Q: What does GGA-PBEsol give for AuHf (P4/nmm) (on the lattice of TaAu)?
A: The lowest optical phonon at the zone centre (negative if imaginary) is 72.87 cm⁻¹.